A free-standing [21̄1̄0] nanowire (d = 0.8 nm) of elemental ruthenium [P6₃/mmc, #194] (10-atom repeat unit) was studied in RPBE on rescaled r2SCAN geometries (remark: not checked against measurements), where its excess energy over the bulk crystal (0 K) equals 1.228 eV/atom and its excess energy per nominal surface area (0 K) equals 2.84 J/m².
Within RPBE//rev-vdW-DF2, the surface reaction SiI₃CH₂CHCH₂_ads → CH₂CHCH₂_ads + SiI₃_ads at the Ni/Si-terminated (111) surface of NiSi (remark: not checked against measurements) is found to have a reaction energy (each species adsorbed separately) of -1.12 eV.
A surface Cl atom (bonded to 2 Ti; 0.6 Å below the surface's top heavy atom; one of 3 alike) of chlorinated rutile TiO2(110), with 2.6 terminal Cl and 2.6 bridging Cl per nm² was studied in r2SCAN on r2SCAN+rVV10 geometries, where its Bader charge of Cl (ground state) equals -0.59 e and its Bader charge of Cl (with the core hole, counting its charge) equals 0.06 e.
Within PBEsol, As on O's site in MgO [Fm-3m] (neutral, 1 unpaired electron) is found to have a distance from As to Mg (the 6 nearest Mg) of 2.31 Å.